Computed values

NiSbF (Pmmn), (010) facet, outermost layer a half layer of NiSbF, subsurface NiSbF
functional: r2SCAN
change in distance of the outermost Ni atoms from the slab midplane on relaxation: -1.11 Å
change in distance of the outermost Sb atoms from the slab midplane on relaxation: -0.07 Å
change in distance of the outermost F atoms from the slab midplane on relaxation: 0.41 Å

Er5Au2Sb (I4/mcm), (101) facet, outermost layer a half layer of Er, subsurface Er and Au
functional: r2SCAN
change in distance of the outermost Er atoms from the slab midplane on relaxation: -0.21 Å

MoSi2 (Pnma), (102) surface, ending in Si over 2 Si
functional: r2SCAN
change in distance of the outermost Si atoms from the slab midplane on relaxation: -0.42 Å

Sr3AsN (Pnma), (100) facet, outermost layer 2 Sr, subsurface As
functional: r2SCAN+rVV10
remark: The ionisation energy lies outside the usual range, so it may be wrong
change in distance of the outermost Sr atoms from the slab midplane on relaxation: -0.30 Å

RbVF4·2H2O (C2/c), (10-1) facet, outermost layer H, subsurface FHO
functional: r2SCAN+U
change in distance of the outermost H atoms from the slab midplane on relaxation: 0.08 Å

Y5Tl3 (P63/mcm), (0001) facet, outermost layer a half layer of Y, subsurface Y3Tl3
functional: r2SCAN
change in distance of the outermost Y atoms from the slab midplane on relaxation: -0.16 Å

CoPd2Te2 (Ibam), (110) facet, outermost layer Pd, subsurface Te
functional: r2SCAN
change in distance of the outermost Pd atoms from the slab midplane on relaxation: -0.23 Å

Mn3PdN antiperovskite, (111) facet, outermost layer a half layer of N, subsurface Mn3Pd
functional: r2SCAN
change in distance of the outermost N atoms from the slab midplane on relaxation: -0.24 Å

AgMg2InS4 (I-42m), (001) surface, ending in half a plane of Mg over 2 S
functional: r2SCAN
change in distance of the outermost Mg atoms from the slab midplane on relaxation: -1.21 Å

ScNi4Sn (F-43m), (110) facet, outermost layer a half layer of Ni, subsurface ScNi2Sn
functional: r2SCAN
change in distance of the outermost Ni atoms from the slab midplane on relaxation: -0.27 Å

BeSe (P63/mmc), (10-10) facet, outermost layer Se, subsurface 2 Be
functional: r2SCAN
change in distance of the outermost Se atoms from the slab midplane on relaxation: 0.06 Å

Li2IrSi3 (P63/mmc), (0001) surface, ending in half a plane of Si over Li
functional: r2SCAN
change in distance of the outermost Si atoms from the slab midplane on relaxation: -0.19 Å

Ba4Fe3Se10 (P21/c), (001) facet, outermost layer Se, subsurface Ba
functional: r2SCAN+rVV10
change in distance of the outermost Se atoms from the slab midplane on relaxation: -0.08 Å

YTiRuSi2 (I-4m2), (001) facet, outermost layer a half layer of Y, subsurface Si
functional: r2SCAN
change in distance of the outermost Y atoms from the slab midplane on relaxation: -0.30 Å

HoNi2B2C (I4/mmm), (101) surface, ending in half a plane of Ho over Ni
functional: r2SCAN
change in distance of the outermost Ho atoms from the slab midplane on relaxation: -0.23 Å

gamma-Ca3(PO4)2, (01-12) facet, outermost layer O, subsurface Ca, O and P
functional: r2SCAN
change in distance of the outermost O atoms from the slab midplane on relaxation: 0.21 Å

ZnSO4 (Cmcm), (110) surface, ending in O over S and 2 O
functional: r2SCAN
change in distance of the outermost O atoms from the slab midplane on relaxation: -0.03 Å

FeAl2O4 (I41/amd), (001) surface, ending in half a plane of Fe over 2 O
functional: r2SCAN+U
change in distance of the outermost Fe atoms from the slab midplane on relaxation: -0.48 Å

HfGe2F8 (C2/m), (201) surface, ending in Ge over 2 F and F
functional: r2SCAN+rVV10
change in distance of the outermost Ge atoms from the slab midplane on relaxation: -0.18 Å

ZnAu2F8 (P21/c), (011) facet, outermost layer F, subsurface F, Au, F and F
functional: r2SCAN
change in distance of the outermost F atoms from the slab midplane on relaxation: -0.25 Å

luberoite (Pt5Se4), (001) facet, outermost layer Pt, subsurface 2 Se
functional: r2SCAN
change in distance of the outermost Pt atoms from the slab midplane on relaxation: -0.20 Å

Ce4NS3Cl3 (Cmc21), (100) facet, outermost layer Cl (out of CeSCl), subsurface CeS (out of CeSCl) and Ce2NSCl
functional: r2SCAN
change in distance of the outermost Cl atoms from the slab midplane on relaxation: -0.13 Å

MnPtAl (P63/mmc), (0001) facet, outermost layer a half layer of Mn, subsurface PtAl
functional: r2SCAN
change in distance of the outermost Mn atoms from the slab midplane on relaxation: -0.22 Å

cubic LaAlO3 (Pm-3m), (100) surface, ending in half a plane of LaO over AlO2
functional: r2SCAN
change in distance of the outermost La atoms from the slab midplane on relaxation: -0.21 Å
change in distance of the outermost O atoms from the slab midplane on relaxation: 0.04 Å